{"formula": "pyrrole adsorbed on W(110), with half a layer of O in threefold hollows (2×1)", "case": "coverage 0.88 per nm², intact", "xc": "r2SCAN+rVV10", "length of the shortest adsorbate-to-surface C-W bond [angstrom]": 2.81, "shortest hydrogen bond donated by the adsorbate's N-H group, H···O distance [angstrom]": 2.25, "maximum adsorption-induced C–C bond length change [angstrom]": 0.028, "largest C-N bond length change, adsorbed minus free molecule [angstrom]": 0.015}